Computed values

DFT-HSE06 run on Cs2BaSnO4 in No. 82 finished: calculated energy gap = 4.22 eV
DFT-HSE06 run on PbCdNiF6 in P-31c finished: calculated energy gap = 5.29 eV
DFT-HSE06 run on P2TeO7 in No. 2 finished: calculated energy gap = 5.51 eV
DFT-r2SCAN run on Mg4Ag3Zn2 in C2/m finished: calculated energy gap = 0.00 eV
DFT-r2SCAN run on Cu3HfS4 in No. 38 finished: calculated energy gap = 0.00 eV
r2SCAN+rVV10 run on Ba2Sr4Bi3F2 in No. 139 finished: calculated energy gap = 0.00 eV
DFT-HSE06 run on Zr5TiN6 in No. 12 finished: calculated energy gap = 0.00 eV
r2SCAN+rVV10 run on RbGdCdTe3 in Cmcm finished: calculated energy gap = 1.80 eV
DFT-HSE06 run on BaEuAg2P2 in No. 164 finished: calculated energy gap = 0.37 eV
DFT-r2SCAN run on ScMgRu in No. 63 finished: calculated energy gap = 0.00 eV
DFT-HSE06 run on BeTe in P-3m1 finished: calculated energy gap = 2.58 eV; vs experiment: BeTe (F-43m): band gap = 2.8 eV (indirect)
DFT-HSE06 run on CrMoSiO6 in P42nm finished: calculated energy gap = 2.18 eV